[r2SCAN+rVV10] P-3m1 MgBe2N2(0001) on P3121 BaZnO2(0001): interfacial work of separation = 1.49 J m⁻², shortest film–substrate distance = 1.64 Å, interfacial dipole = 0.73 eV
[r2SCAN+rVV10] YGe(001) with a TiAl3(001) overlayer: interfacial work of separation = 2.26 J m⁻², shortest film–substrate distance = 2.59 Å, V_CPD = 1.13 eV
[r2SCAN+rVV10] ZnF2(101) with a trigonal GeO2(10-10) overlayer: interfacial work of separation = 2.29 J m⁻², shortest film–substrate distance = 1.78 Å, interfacial dipole = 0.45 eV
[r2SCAN+rVV10] CuPd(110)/TiN(110): interfacial work of separation = 3.29 J m⁻², min(W_sep, 2γ_metal) = 3.29 J m⁻², Young–Dupré contact angle = 47 deg, film–substrate separation = 2.09 Å
[r2SCAN+rVV10] SrZn2As2(0001) with a HfO2(010) (Pbca) overlayer: interfacial work of separation = 0.97 J m⁻², shortest film–substrate distance = 1.97 Å, interfacial dipole = 0.09 eV
[r2SCAN+rVV10] YVO4(110) with a ZnO(10-10) overlayer: interfacial work of separation = 1.04 J m⁻², shortest film–substrate distance = 2.06 Å, interfacial dipole = -0.61 eV
[r2SCAN+rVV10] AlGaN2(100) [wurtzite (11-20)] with a BaSiN2(010) overlayer: interfacial work of separation = 0.62 J m⁻², shortest film–substrate distance = 2.24 Å, interfacial dipole = -2.90 eV
[r2SCAN+rVV10] InSb(110) with a LiC(101) overlayer: interfacial work of separation = 0.28 J m⁻², shortest film–substrate distance = 2.32 Å, interfacial dipole = -1.72 eV